| Compound | Symmetry | System | Method | Remark | Result |
|---|---|---|---|---|---|
| cubic Sr2ZrTaO6 | Fm-3m | uniaxial [110] strain of -1.5% | WC | - | density of states within about 0.2 eV of the Fermi energy 0.192 states/eV per atom |
| tetragonal TaAg2Cu | P4/mmm | - | r2SCAN | - | density of states within about 0.2 eV of the Fermi energy 0.524 states/eV per atom; average electron speed at the Fermi level 5.628 10⁵ m/s |
| tetragonal Au7Ni | I4/mmm | - | BEEF-vdW | - | density of states within about 0.2 eV of the Fermi energy 0.436 states/eV per atom |
| tetragonal Cr6AlSi | P4/mmm | - | WC | doubtful | density of states within about 0.2 eV of the Fermi energy 0.555 states/eV per atom; spin polarization near the Fermi level -67.52 %; largest on-site spin moment 1.784 μ_B |
| orthorhombic La2PdCuSi4 | Amm2 | - | LDA | - | density of states within about 0.2 eV of the Fermi energy 0.319 states/eV per atom |
| hexagonal VSe (vanadium(II) selenide) | P63/mmc | - | TM | not the ground state | density of states within about 0.2 eV of the Fermi energy 0.472 states/eV per atom; average electron speed at the Fermi level 2.920 10⁵ m/s; spin polarization near the Fermi level 19.49 %; largest on-site spin moment 2.424 μ_B |
| monoclinic Sr2CaTl2As4 | C2/m | - | r2SCAN | - | density of states within about 0.2 eV of the Fermi energy 0.082 states/eV per atom |
| hexagonal PtZn2Sn | P63/mmc | - | mTASK | doubtful: the k-mesh, or the interpolation on it, may be too coarse | density of states within about 0.2 eV of the Fermi energy 0.185 states/eV per atom |
| tetragonal Hf3Ni | I4/mmm | - | r2SCAN | - | density of states within about 0.2 eV of the Fermi energy 1.117 states/eV per atom |
| orthorhombic NbCu3Al | Cmcm | uniaxial [001] strain of -1.5% | HSE12 | - | density of states within about 0.2 eV of the Fermi energy 0.335 states/eV per atom |
| SrInAs | P-6m2 | - | LDA | - | density of states within about 0.2 eV of the Fermi energy 0.398 states/eV per atom; average electron speed at the Fermi level 5.810 10⁵ m/s |
| hexagonal InBi (indium monobismuthide) | P-6m2 | - | PBEsol | - | density of states within about 0.2 eV of the Fermi energy 0.543 states/eV per atom; average electron speed at the Fermi level 9.781 10⁵ m/s |
| tetragonal Y3Pd2Al | P4/mmm | - | r2SCAN+rVV10 | - | density of states within about 0.2 eV of the Fermi energy 0.570 states/eV per atom |
| tetragonal ordered Zr0.5Ti0.5SnSe | P4mm | pressure: 1 GPa | LAK | - | density of states within about 0.2 eV of the Fermi energy 0.352 states/eV per atom |
| cubic TiIr2Al | Fm-3m | - | rVV10 | - | density of states within about 0.2 eV of the Fermi energy 1.303 states/eV per atom; average electron speed at the Fermi level 1.965 10⁵ m/s |
| tetragonal ordered CdSe0.5Te0.5 | P4/nmm | uniaxially strained by +3% along [100], zero transverse strain | r2SCAN | - | density of states within about 0.2 eV of the Fermi energy 0.247 states/eV per atom; E(ε) − E(0) 5.524 meV per atom; longitudinal stress in uniaxial tension (+) or compression (−) 2.495 GPa |
| tetragonal Ti6TlInN2 | P4/mmm | - | WC | doubtful: the average over energy may be far from the value at the Fermi level itself, and can even change the other way | density of states within about 0.2 eV of the Fermi energy 1.034 states/eV per atom |
| hexagonal HfTaAl | P63/mmc | - | rVV10 | - | density of states within about 0.2 eV of the Fermi energy 0.387 states/eV per atom |
| monoclinic Nb2MoGe2Si4 | C2 | pressure: 6 GPa | N12 | - | density of states within about 0.2 eV of the Fermi energy 0.346 states/eV per atom |
| tetragonal Sc3IrZn2 | P4/mmm | - | WC | - | density of states within about 0.2 eV of the Fermi energy 0.714 states/eV per atom |
| tetragonal Hf3V2C3N2 | I4/mmm | - | vdW-DF3-opt1 | - | density of states within about 0.2 eV of the Fermi energy 0.489 states/eV per atom |
| cubic KReF6 | Fm-3m | uniaxial [110] strain of +2% | WC | doubtful: the average over energy may be far from the value at the Fermi level itself, and can even change the other way | density of states within about 0.2 eV of the Fermi energy 1.031 states/eV per atom |
| Ti5WCo4 | P4/mmm | - | r2SCAN | - | density of states within about 0.2 eV of the Fermi energy 0.976 states/eV per atom |
| orthorhombic NiAu4 | Immm | at the lattice parameters of PdAu4 | MS0 | - | density of states within about 0.2 eV of the Fermi energy 0.738 states/eV per atom |